First-principles data

Calculations on a neutral Ga-on-P antisite (next to 4 Al) in ordered Ga$_{0.4}$Al$_{0.6}$P$_{0.6}$Sb$_{0.4}$ (space group #44) (30 atoms/cell) with DFT (r2SCAN) yield a mean outward relaxation of the nearest neighbours around the defect of 0.070 Å and a largest displacement of a host atom of 0.203 Å. Calculations on a neutral vacant Nb site (next to 1 Ge, 4 Nb, 4 Ni and 4 Si) in ordered NbNiGe$_{0.5}$Si$_{0.5}$ (space group #99) (24 atoms/cell) with hybrid DFT (HSE06) yield an electronic DOS in a window of about ±0.4 eV centered on the Fermi energy of 0.490 states/eV per atom. Calculations on a (110)-oriented surface of RhPt$_2$Ni$_2$Al$_5$ (space group #123) (4.2 Å thick film) with PET-OMat-S (machine-learned potential) yield a surface formation energy of 1.45 J/m^2. With MACE-MPA-0 (machine-learned potential), we obtain for Sr$_2$CoCuP$_2$ (space group #187) (remark: without LO-TO splitting) a highest optical phonon frequency at Γ of 266 cm⁻¹. With DFT (r2SCAN), we obtain for a neutral vacant Ti site (next to 4 Co, 6 Ti and 4 Zn) in Ti$_4$CoZn$_3$ (space group #123) (32 atoms/cell) (remark: doubtful: a missing or small moment may come from starting with too little spin, or none) an electronic DOS in a window of about ±0.4 eV centered on the Fermi energy of 0.865 states/eV per atom. Calculations on a (10-10)-oriented surface of MgLaRu (space group #189) (6.3 Å thick film) with DFT-PBEsol yield a workfunction of 2.88 eV. Calculations on the (001) surface of BaSrGe3 (space group Cmcm) (8.4 Å film) with hybrid DFT (HSE06) (remark: doubtful: it includes the strain energy of another functional's geometry) yield a surface formation energy of 0.49 J/m^2. Calculations on C15 ScIr2 (space group Fd-3m) with DFT-PBEsol yield an electronic DOS in a window of about ±0.4 eV centered on the Fermi energy of 0.783 states/eV per atom. With N12, we obtain for a (11-20)-oriented surface of ordered In$_{0.25}$Al$_{0.75}$P$_{0.25}$As$_{0.75}$ (space group #156) (8.1 Å thick film) (remark: doubtful: it includes the strain energy of another functional's geometry) a surface formation energy of 0.53 J/m^2. With r²SCAN+SOC, we obtain for Ti$_5$In (space group #189) an electronic DOS in a window of about ±0.4 eV centered on the Fermi energy of 1.038 states/eV per atom. With DFT (r2SCAN), we obtain for a neutral vacant Pd site in MgPdCuO$_4$ (space group #74) (28 atoms/cell) a total spin moment m$_s$ of the cell of 8 Bohr magnetons and a maximum site-projected spin moment of 1.000 Bohr magnetons. Calculations on a Se-for-O substitution (site 2 of 5) in Y$_3$WO$_7$ (space group #20) (site fraction 1/28) with DFT (r2SCAN) yield an energy of substitution of 5.47 eV. Calculations on a (001)-oriented surface of Co$_3$PdNi (space group #63) (4.0 Å thick film) with DFT-PBEsol yield a mean distance to the closest neighbouring atom of 2.380 Å, a height difference between the highest and lowest nuclei in the film of 2.268 Å and a smallest interatomic separation of 2.326 Å. Calculations on an As-for-S substitution in ordered Na$_{0.5}$Li$_{0.5}$HS (space group #5) (site fraction 1/8) with hybrid DFT (HSE06) (remark: doubtful) yield a theoretical maximum bandgap in the neighbourhood of the Fermi energy of 1.437 eV. With hybrid DFT (HSE06), we obtain for a Co-for-Cu substitution in Ca$_2$Pt$_3$Cu (space group #166) (site fraction 1/4) an energy of substitution of -0.10 eV. Calculations on a neutral Cu interstitial in CdSn3Se4 (space group R-3m) (32-atom cell, from the pure elements) with DFT-PBEsol yield a defect formation energy of 0.89 eV. With DFT-PBEsol, we obtain for ZrRuAl (space group #63) a cell volume per atom of 16.8 A^3/atom. With DFT (LDA), we obtain for an isolated sheet of 1T-hafnium diselenide (1L) an electron effective mass of 0.31 m₀. With MACE-MPA-0 (machine-learned potential), we obtain for NaLiH6Si4O12 (space group Cc) a B$_0$ of 39 GPa. Calculations on Zr$_4$AsSeS$_4$ (space group #8) with r²SCAN+D3(BJ)-ATM (remark: doubtful: it includes the strain energy of another functional's geometry) yield a mixing enthalpy with respect to C2/m Zr$_4$AsSe$_5$ and C2/m Zr$_4$AsS$_5$ of -6.397 meV atom⁻¹. Calculations on Sc$_2$RhPd (space group #123) with hybrid DFT (HSE06) yield a theoretical E$_g$ of 0.00 eV. Calculations on the (100) surface of KScRu2O6 (space group Imm2) (11.3 Å film) with DFT-PBEsol yield an electronic DOS in a window of about ±0.2 eV centered on the Fermi energy of 0.661 states/eV per atom, a spin polarisation of the electronic states near the Fermi level of -0.26 % and a maximum site-projected spin moment of 0.340 Bohr magnetons. With r²SCAN+rVV10, we obtain for AgSn2GeAs4 (space group I-42m) an electronic DOS in a window of about ±0.4 eV centered on the Fermi energy of 0.342 states/eV per atom. Calculations on a neutral Co-on-Ir antisite in IrCo3Si2 (space group Pmc21) (24-atom cell) with DFT-PBEsol yield an electronic DOS in a window of about ±0.4 eV centered on the Fermi energy of 0.929 states/eV per atom, a spin polarisation of the electronic states near the Fermi level of -9.48 %, a total spin moment m$_s$ of the cell of 4.565 Bohr magnetons and a maximum site-projected spin moment of 0.619 Bohr magnetons. Calculations on the (110) surface of Mg2Y3In (space group P4/mmm) (8.0 Å film) with AM05 yield a workfunction of 3.03 eV. Calculations on SrOs2O6 (space group P-31m) with DFT-PBEsol yield a B$_0$ of 100 GPa. Calculations on Fe$_4$Co (space group #164) with HSE12 yield an electronic DOS in a window of about ±0.2 eV centered on the Fermi energy of 0.669 states/eV per atom. With PET-MAD-S 1.6 (machine-learned potential), we obtain for Sb substituting for P in Y4PSe2S (space group P2/m) (1 in 4) an energy of substitution of 1.60 eV. With r²SCAN+SOC, we obtain for the (010) surface of Rh2CuAl8 (space group C2/m) (6.8 Å film) a theoretical E$_g$ of 0.00 eV. With HSE06+D3, we obtain for an isolated sheet of LiH$_2$N (space group #15) (1L) (remark: doubtful: two programs disagree under rVV10) a theoretical E$_g$ of 4.13 eV. With DFT-PBEsol, we obtain for the (10-10) surface of VGaO3 (space group P63/mmc) (5.5 Å film) a workfunction of 4.42 eV. Calculations on the (010) surface of BeZnSe2 (space group Pmn21) (7.6 Å film) with HLE17 yield a CBM depth below vacuum of 3.72 eV.